DFT results

[LDA] AlGa3O6 (space group R3), +1% biaxial strain in the (0001) plane: direction-averaged hole mass m_h (harmonic mean) = 1.514 mₑ
[LDA] Cd6SSeTe4 (space group Cm, No. 8): direction-averaged hole mass m_h (harmonic mean) = 0.228 mₑ
[r2SCAN] LiIn3P2Te2 (space group P-4m2, No. 115): direction-averaged hole mass m_h (harmonic mean) = 0.306 mₑ
[N12] tetragonal strontium stannate (space group I4/mcm, No. 140), +1.5% equibiaxial strain in (001) (remark: doubtful): direction-averaged hole mass m_h (harmonic mean) = 1.916 mₑ
[HSE06+D3] TlInCl6 (space group C2), -3.6% biaxial strain in the (001) plane (remark: doubtful): direction-averaged hole mass m_h (harmonic mean) = 3.127 mₑ
[AM05] MgRh2S4 (space group Fd-3m): direction-averaged hole mass m_h (harmonic mean) = 1.470 mₑ
[PBEsol] TlMnF3 (space group Pm-3m) (remark: doubtful): direction-averaged hole mass m_h (harmonic mean) = 2.877 mₑ
[rSCAN] Ba3SrGe2O6 (space group P-3m1, No. 164), (10-10) in-plane biaxial strain of +2%, no out-of-plane cell relaxation: direction-averaged hole mass m_h (harmonic mean) = 0.999 mₑ
[LDA] Ba3ZrTi2O9 (space group Pmm2, No. 25), (010) in-plane biaxial strain of +3%, no out-of-plane cell relaxation (remark: doubtful): direction-averaged hole mass m_h (harmonic mean) = 1.348 mₑ
[r2SCAN+D3(BJ)] C28H14O6 (space group P2_1/c, No. 14), at a pressure of 2 GPa: direction-averaged hole mass m_h (harmonic mean) = 2.152 mₑ
[r2SCAN+D3(BJ)] Hg3Bi2S2Cl8 (space group C2/m), +0.8% biaxial strain in the (100) plane: direction-averaged hole mass m_h (harmonic mean) = 1.550 mₑ, E_strain = 0.396 meV atom⁻¹, average in-plane stress (σ_xx + σ_yy)/2 (tensile > 0) = 0.391 GPa
[optB88-vdW] C7H10NO5P (space group P-1, No. 2) (remark: doubtful): direction-averaged hole mass m_h (harmonic mean) = 3.106 mₑ
[PBEsol] Ba2Cu2Cd2Te5 (space group P1, No. 1), at a pressure of 1 GPa: direction-averaged hole mass m_h (harmonic mean) = 0.351 mₑ
[PBEsol] SrBi2O6 (space group P-31m), at 5 GPa: direction-averaged hole mass m_h (harmonic mean) = 3.274 mₑ
[PBEsol] AgAuZnSiS4 (space group I-4), +2% biaxial strain in the (001) plane (remark: doubtful): direction-averaged hole mass m_h (harmonic mean) = 0.325 mₑ
[rev-vdW-DF2] montroydite (mercury oxide) (space group Pnma, No. 62), +0.75% [100] uniaxial strain (remark: doubtful): direction-averaged hole mass m_h (harmonic mean) = 1.269 mₑ